{"formula": "monoclinic HfO₂", "case": "Mo_Hf defect, spin-polarized, total moment 1 μB at charge state +1 and 2 μB at charge state 0", "xc": "HISS", "configuration-coordinate difference ΔQ between the q = +1 and q = 0 equilibrium geometries [amu^½ Å]": 1.83, "largest single-atom relaxation between charge states +1 and 0 [Å]": 0.11}